Computed values

1. zinc-blende AlP in F-43m, C on P's site, charge -1, no free-carrier scattering, 1e20 defects/cm³, 300 K, relaxation-time approximation: PBEsol (partly with r2SCAN force constants) + T-matrix and Boltzmann transport (remark: the same calculation in r2SCAN missed its lab check on dopants that give free carriers; the defect's scattering is probably a little low) phonon frequency f_50 at 50% of the accumulated κph 2.2 THz, phonon mean-free-path threshold below which 50% of heat conduction occurs 400 nm
2. BN in F-43m, B-site Fe (Fe_B), BTE-RTA, T = 300 K, q = +1, n_def = 1e20 cm⁻³, carrier-phonon scattering not included: r2SCAN + T-matrix and Boltzmann transport (remark: this method missed its lab check on dopants that give free carriers; the defect's scattering is probably a little low) phonon frequency f_50 at 50% of the accumulated κph 11 THz, phonon mean-free-path threshold below which 50% of heat conduction occurs 120 nm
3. AlN, N-site C (C_N), 1 × 10²⁰ cm⁻³ neutral defects, each with 1 unpaired spin, at 300 K within the RTA: PBEsol (partly with r2SCAN force constants) + T-matrix and Boltzmann transport (remark: the same calculation in r2SCAN missed its lab check; leaves out scattering by the defect's spin or reorientation; from a small supercell, whose images affect the defect strongly; rough, as a distortion around the defect is nearly unstable; the force constants are rough; sensitive to a small gap between the defect's levels) phonon frequency f_50 at 50% of the accumulated κph 7.7 THz, phonon mean-free-path threshold below which 50% of heat conduction occurs 45 nm
4. 3C-SiC in F-43m, In on C's site, charge +2, 3 unpaired electrons, no free-carrier scattering, 1e20 defects/cm³, 300 K, relaxation-time approximation: PBEsol (partly with r2SCAN force constants) + T-matrix and Boltzmann transport (remark: the same calculation in r2SCAN missed its lab check on dopants that give free carriers; the defect's scattering is probably a little low; leaves out scattering by the defect's spin or reorientation; may not be converged in the phonon mesh; from a small supercell, whose images affect the defect strongly) phonon frequency f_50 at 50% of the accumulated κph 4.5 THz, phonon mean-free-path threshold below which 50% of heat conduction occurs 210 nm
5. cubic BAs in F-43m, B-site Hf (Hf_B), RTA at 300 K, 1×10²⁰ cm⁻³ defects in the +1 charge state, Hf displaced from the lattice site on relaxation, without phonon–carrier scattering: PBEsol (partly with r2SCAN force constants) + T-matrix and Boltzmann transport (remark: the same calculation in r2SCAN missed its lab check on dopants that give free carriers; from a small supercell, whose images affect the defect strongly) phonon frequency f_50 at 50% of the accumulated κph 1.5 THz, phonon mean-free-path threshold below which 50% of heat conduction occurs 670 nm
6. monoclinic Ga2O3, oxygen monovacancy (V_O), RTA solution at 300 K, 3-coordinated O site shared by two Ga tetrahedra, net charge +2, N_defect = 1×10^20 cm^-3, phonon–carrier scattering omitted: PBEsol (partly with r2SCAN force constants) + T-matrix and Boltzmann transport (remark: the same calculation in r2SCAN missed its lab check on dopants that give free carriers; the defect's scattering is probably a little low; a lower structure may have been missed; this charge state may not be the stable one) phonon frequency f_50 at 50% of the accumulated κph 1.8 THz, phonon mean-free-path threshold below which 50% of heat conduction occurs 64 nm
7. Ge, substitutional Si dopant (Si_Ge), neutral defects, 1 × 10²⁰ cm⁻³, 300 K, RTA: PBEsol (partly with r2SCAN force constants) + T-matrix and Boltzmann transport (remark: the same calculation in r2SCAN missed its lab check; the host's gap nearly or wholly closes in this functional) phonon frequency f_50 at 50% of the accumulated κph 1.2 THz, phonon mean-free-path threshold below which 50% of heat conduction occurs 490 nm
8. cubic diamond (C), substitutional Ca dopant (Ca_C), BTE-RTA, T = 300 K, q = -2, n_def = 1e20 cm⁻³, carrier-phonon scattering not included: HSE06 (partly with r2SCAN force constants) + T-matrix and Boltzmann transport (remark: the same calculation in r2SCAN missed its lab check on dopants that give free carriers; from a small supercell, whose images affect the defect strongly) phonon frequency f_50 at 50% of the accumulated κph 10 THz, phonon mean-free-path threshold below which 50% of heat conduction occurs 220 nm
9. α-Al2O3 in R-3c, Al-site Zn (Zn_Al), BTE-RTA, T = 300 K, q = -1, n_def = 1e20 cm⁻³, carrier-phonon scattering not included: HSE06 (partly with r2SCAN force constants) + T-matrix and Boltzmann transport (remark: the same calculation in r2SCAN missed its lab check on dopants that give free carriers; the defect's scattering is probably a little low) phonon frequency f_50 at 50% of the accumulated κph 4.2 THz, phonon mean-free-path threshold below which 50% of heat conduction occurs 45 nm
10. bixbyite In2O3 in Ia-3, In-site Ti (Ti_In), In site with C2 symmetry, charge state +1, free-carrier scattering neglected, defect concentration 1 × 10²⁰ cm⁻³, at 300 K, within the RTA: HSE06 (partly with r2SCAN force constants) + T-matrix and Boltzmann transport (remark: the same calculation in r2SCAN missed its lab check on dopants that give free carriers; the defect's scattering is probably a little low) phonon frequency f_50 at 50% of the accumulated κph 1.5 THz, phonon mean-free-path threshold below which 50% of heat conduction occurs 120 nm
11. zinc-blende GaAs in F-43m, Sc on Ga's site, neutral, 1e20 defects/cm³, 300 K, relaxation-time approximation: PBEsol (partly with r2SCAN force constants) + T-matrix and Boltzmann transport (remark: the same calculation in r2SCAN missed its lab check; from a small supercell, whose images affect the defect strongly) phonon frequency f_50 at 50% of the accumulated κph 1.4 THz, phonon mean-free-path threshold below which 50% of heat conduction occurs 110 nm
12. ZnInGaO4 in R3m, oxygen monovacancy (V_O), RTA at 300 K, ordered model, O site with 1 Ga and 3 Zn neighbors, q = +2, defect density 1e20 cm⁻³, without phonon-carrier scattering: HSE06 (partly with r2SCAN force constants) + T-matrix and Boltzmann transport (remark: the same calculation in r2SCAN missed its lab check on dopants that give free carriers; the defect's scattering is probably a little low; the real, disordered material conducts heat much less well; a lower structure may have been missed; this charge state may not be the stable one) phonon frequency f_50 at 50% of the accumulated κph 1.4 THz, phonon mean-free-path threshold below which 50% of heat conduction occurs 260 nm
13. GaP, Ga-site Y (Y_Ga), neutral defects, 1 × 10²⁰ cm⁻³, 300 K, RTA: PBEsol (partly with r2SCAN force constants) + T-matrix and Boltzmann transport (remark: the same calculation in r2SCAN missed its lab check; from a small supercell, whose images affect the defect strongly) phonon frequency f_50 at 50% of the accumulated κph 1.5 THz, phonon mean-free-path threshold below which 50% of heat conduction occurs 170 nm
14. Si, substitutional F dopant (F_Si), RTA at 300 K, 1×10²⁰ cm⁻³ defects in the +1 charge state, F displaced from the lattice site on relaxation, without phonon–carrier scattering: r2SCAN + T-matrix and Boltzmann transport (remark: this method missed its lab check on dopants that give free carriers; rough, as an atom is too loosely held to be harmonic) phonon frequency f_50 at 50% of the accumulated κph 2.3 THz, phonon mean-free-path threshold below which 50% of heat conduction occurs 67 nm
15. AlAs, Al-site B (B_Al), neutral defects, 1 × 10²⁰ cm⁻³, 300 K, RTA: HSE06 (partly with r2SCAN force constants) + T-matrix and Boltzmann transport (remark: the same calculation in r2SCAN missed its lab check) phonon frequency f_50 at 50% of the accumulated κph 1.9 THz, phonon mean-free-path threshold below which 50% of heat conduction occurs 420 nm
16. InAs, interstitial Si (Si_i), BTE-RTA, T = 300 K, q = +2, n_def = 1e20 cm⁻³, carrier-phonon scattering not included: PBEsol (partly with r2SCAN force constants) + T-matrix and Boltzmann transport (remark: the same calculation in r2SCAN missed its lab check on dopants that give free carriers; the defect's scattering is probably a little low; the host's gap nearly or wholly closes in this functional) phonon frequency f_50 at 50% of the accumulated κph 0.85 THz, phonon mean-free-path threshold below which 50% of heat conduction occurs 430 nm
17. MgO, interstitial N (N_i), BTE-RTA, T = 300 K, q = -1, n_def = 1e20 cm⁻³, carrier-phonon scattering not included: HSE06 (partly with r2SCAN force constants) + T-matrix and Boltzmann transport (remark: the same calculation in r2SCAN missed its lab check on dopants that give free carriers; the defect's scattering is probably a little low) phonon frequency f_50 at 50% of the accumulated κph 5.6 THz, phonon mean-free-path threshold below which 50% of heat conduction occurs 32 nm
18. wurtzite BeO, Be-site Zn (Zn_Be), BTE-RTA, T = 300 K, q = -2, n_def = 1e20 cm⁻³, carrier-phonon scattering not included: r2SCAN + T-matrix and Boltzmann transport (remark: this method missed its lab check on dopants that give free carriers; the defect's scattering is probably a little low) phonon frequency f_50 at 50% of the accumulated κph 8.9 THz, phonon mean-free-path threshold below which 50% of heat conduction occurs 28 nm
19. zinc-blende BP in F-43m, interstitial As (As_i), BTE-RTA, T = 300 K, q = -1, n_def = 1e20 cm⁻³, carrier-phonon scattering not included: HSE06 (partly with r2SCAN force constants) + T-matrix and Boltzmann transport (remark: the same calculation in r2SCAN missed its lab check on dopants that give free carriers; from a small supercell, whose images affect the defect strongly) phonon frequency f_50 at 50% of the accumulated κph 2.7 THz, phonon mean-free-path threshold below which 50% of heat conduction occurs 730 nm
20. wurtzite GaN in P63mc, Sb on Ga's site, neutral, 1e20 defects/cm³, 300 K, relaxation-time approximation: r2SCAN + T-matrix and Boltzmann transport (remark: this method missed its lab check) phonon frequency f_50 at 50% of the accumulated κph 1.9 THz, phonon mean-free-path threshold below which 50% of heat conduction occurs 400 nm
21. monoclinic HfO2 in P21/c, vacancy on O's site, threefold O site, neutral, 1e20 defects/cm³, 300 K, relaxation-time approximation: PBEsol (partly with r2SCAN force constants) + T-matrix and Boltzmann transport (remark: the same calculation in r2SCAN missed its lab check; the host's anharmonic force constants fit less well than usual; a lower structure may have been missed; this charge state may not be the stable one) phonon frequency f_50 at 50% of the accumulated κph 2.2 THz, phonon mean-free-path threshold below which 50% of heat conduction occurs 38 nm
22. zinc-blende GeSi in F-43m, Bi on Ge's site, ordered model, charge +1, no free-carrier scattering, 1e20 defects/cm³, 300 K, relaxation-time approximation: r2SCAN + T-matrix and Boltzmann transport (remark: this method missed its lab check on dopants that give free carriers; the real, disordered material conducts heat much less well) phonon frequency f_50 at 50% of the accumulated κph 1.7 THz, phonon mean-free-path threshold below which 50% of heat conduction occurs 130 nm